Calculated properties

Calculations on the (102) surface of Mg3ZnTe4 (I-42m) with r²SCAN yield an ionization potential (IP) of 5.91 eV.
With r²SCAN+rVV10, we obtain for BeIn₂GeN₄ (110) (Pmn2₁) an ionization potential (IP) of 5.48 eV.
With r²SCAN, we obtain for 2H delafossite CuAlO₂ (101̄0) an ionization potential (IP) of 4.81 eV.
With r²SCAN, we obtain for HgZn₄Se₄S (100) (Imm2) an ionization potential (IP) of 5.96 eV.
Calculations on LiNiMnO₄ (110) (Imma) with r²SCAN yield an ionization potential (IP) of 5.43 eV.
Calculations on Na₃Fe₅O₉ (010) (C2/c) with r²SCAN yield an ionization potential (IP) of 4.84 eV.
In experiments on HgTe (F-43m), the ionisation energy is 5.5 eV (photoelectric threshold). With r²SCAN+rVV10, we obtain for wurtzite HgTe (101̄0) (P6₃mc) an ionization potential (IP) of 5.05 eV.
With r²SCAN+rVV10, we obtain for Ga₂SnTe (110) (I4̄2d) an ionization potential (IP) of 4.64 eV.
With r²SCAN+rVV10, we obtain for Mg₄ZnO₅ (130) (I4/m) an ionization potential (IP) of 4.95 eV.
With r²SCAN+U+rVV10, we obtain for the (023) surface of CoTi2O5 (Cmcm) an ionization potential (IP) of 6.25 eV.
Calculations on AgCdGaTe₃ (010) (Cm) with r²SCAN yield an ionization potential (IP) of 5.34 eV.
With r²SCAN+rVV10, we obtain for Cu₂InGaS₄ (001) (I4̄2m) an ionization potential (IP) of 4.98 eV.
Calculations on Cd₂Ga₂O₅ (112̄0) (R3m) with r²SCAN yield an ionization potential (IP) of 5.76 eV.
Calculations on chalcopyrite MgSiAs₂ (110) with r²SCAN yield an ionization potential (IP) of 5.46 eV.
With r²SCAN+rVV10, we obtain for the (011) surface of Sr2P2O7 (Pnma) an ionization potential (IP) of 5.37 eV.
Calculations on the (121) surface of LuAP (LuAlO₃) with r²SCAN+rVV10 yield an ionization potential (IP) of 6.67 eV.
With r²SCAN, we obtain for the (111) surface of Ga4SnS4 (Pa-3) an ionization potential (IP) of 6.04 eV.
Calculations on Y₂GeO₅ (101̄) (C2/c) with r²SCAN yield an ionization potential (IP) of 7.18 eV.
With r²SCAN, we obtain for V₂SiO₅ (001) (I4₁/amd) an ionization potential (IP) of 4.59 eV.
With r²SCAN, we obtain for the (0001) surface of SmOF (R-3m) (remark: 4f levels left out) an ionization potential (IP) of 6.48 eV.
Calculations on La₂ZnTiO₆ (111) (P2₁/c) with r²SCAN yield an ionization potential (IP) of 6.05 eV.
When NiO (Fm-3m) is measured, the ionisation energy is 5.4 eV. With r²SCAN+rVV10, we obtain for cubic NiO (100) an ionization potential (IP) of 4.79 eV.
Calculations on As₂TeSe₂ (201) (C2/m) with r²SCAN+rVV10 yield an ionization potential (IP) of 5.29 eV.
With r²SCAN, we obtain for Cu₂CdSnSe₂S₂ (100) (C2) an ionization potential (IP) of 5.06 eV.
Calculations on Tl₂SeS (001) (Fmmm) with r²SCAN+rVV10 yield an ionization potential (IP) of 4.52 eV.
With r²SCAN, we obtain for PbAl₂S₄ (010) (Cccm) an ionization potential (IP) of 5.80 eV.
With r²SCAN, we obtain for the (0001) surface of PdAs2O6 (P-31m) an ionization potential (IP) of 5.94 eV.
Calculations on Ca₅Ge₂As₆ (100) (Pbam) with r²SCAN yield an ionization potential (IP) of 3.10 eV.
Calculations on Sr₂PbV₂O₈ (112̄0) (R3m) with r²SCAN+U yield an ionization potential (IP) of 6.57 eV.
With r²SCAN, we obtain for the (10-14) surface of SrGe(BO3)2 (R-3) an ionization potential (IP) of 6.59 eV.
With r²SCAN+rVV10, we obtain for the (010) surface of TlCuHfS3 (Cmcm) an ionization potential (IP) of 3.97 eV.
Calculations on the (100) surface of Sr3Al2O6 (C2/c) with r²SCAN yield an ionization potential (IP) of 4.81 eV.